Computed values

compound	space group	case	functional	electronic DOS in a window of about ±0.2 eV centered on the Fermi energy [states/eV per atom]
Rh3Ti	Pm-3m	(111) facet, 8.8 Å thick layer	DFT (r2SCAN)	0.939